First-principles data

AuIn, (001) surface slab, ~13 Å thick, outermost In replaced by Ag by HSE06 → WF 4.25 eV
Au5Ag (10-10) surface in P-62m, no. 189, d_slab = 12.9 Å by r2SCAN → WF 4.93 eV
Ca4S3 (10-11) surface in R-3m, no. 166, d_slab = 3.4 Å by r2SCAN → WF 2.91 eV
TiTa2C2 (110) surface in C2/c, no. 15, d_slab = 8.8 Å by PBEsol → WF 3.83 eV
Y2CrMoCSi2 (010) surface in Cm, no. 8, d_slab = 3.7 Å by r2SCAN → WF 3.63 eV
MnAl2Ge, (001) surface slab, thickness: approx. 8 Å, indexing: ordered cell, substitution: Tl for outermost Al by PBEsol → WF 3.79 eV
MoPAs in C2/m, (110) surface, 5.9 Å film by HSE06 → WF 4.83 eV
Zr5AgIn4 in P4/mmm, (101) surface, 9.2 Å film by r2SCAN+rVV10 → WF 3.79 eV
V3Mo2Rh (110) surface in P4/mmm, no. 123, d_slab = 8.6 Å by PBEsol → WF 4.76 eV
ordered Ta0.5Nb1.5TiC3 (110) surface in C2/m, no. 12, d_slab = 8.9 Å by HLE17 → WF 4.37 eV
YPtAu2 (100) surface in I4/mmm, no. 139, d_slab = 4.1 Å by SOGGA → WF 4.02 eV
TaIr8 (100) surface in I4/mmm, no. 139, d_slab = 8.2 Å by MS-PBEl → WF 4.75 eV
Y3Au4Ga2 in C2/m, (010) surface, 9.0 Å film by LDA → WF 4.27 eV
Ba5Ga (110) surface in P4/mmm, no. 123, d_slab = 11.7 Å by PBEsol → WF 2.43 eV
LaIrSn3, (100) film, about 10 Å thick (on the ordered crystal's own axes), with Cd for the outermost Sn by HSE06 → WF 3.72 eV
Ba2Sr7, (10-11) surface slab, approximately 10 Å thick, {811} in cubic notation, with calcium replacing the outermost strontium by PBEsol → WF 2.58 eV
Ru4Ir4Co (100) surface in I4/mmm, no. 139, d_slab = 8.0 Å by vdW-DF2 (remark: doubtful) → WF 5.07 eV
PtV2S6, isolated sheet by HSE06 (remark: doubtful) → WF 5.60 eV
CdSn5Se6 (010) surface in C2/m, no. 12, d_slab = 6.3 Å by HISS (remark: doubtful) → WF 4.41 eV
ScPt2Zn in P4/mmm, (110) surface, 9.3 Å film by HSE06 (remark: doubtful) → WF 4.30 eV
SrRuGa (101) surface in P4/nmm, no. 129, d_slab = 11.3 Å by PBEsol → WF 3.82 eV
YNiAu (001) surface in P2_1/c, no. 14, d_slab = 6.8 Å by r2SCAN+rVV10 → WF 3.86 eV
YCo2AlC (100) surface in Cmcm, no. 63, d_slab = 5.7 Å by PBEsol → WF 4.30 eV
In3SbTe2 in P-3m1, (10-10) surface, 3.7 Å film by HSE06 (remark: doubtful: this k-mesh is coarse for a metal) → WF 4.40 eV